DFT results

amorphous InGaZnO4, O atom (bonded to 1 Ga and 2 Zn; 3.00 Å from the defect) at an O vacancy holding one H (charge +1; as H on metal; the missing O was bonded to 1 In, 1 Ga and 2 Zn; nearest metals Zn at 2.1 Å, Ga at 2.1 Å, In at 2.1 Å, Zn at 2.3 Å and Zn at 3.3 Å) by LAK on r2SCAN geometries (remark: such values missed their lab check; a learned potential made the glass; the sign means little, as η is near 1) → quadrupole coupling C_Q of ¹⁷O -3.22 MHz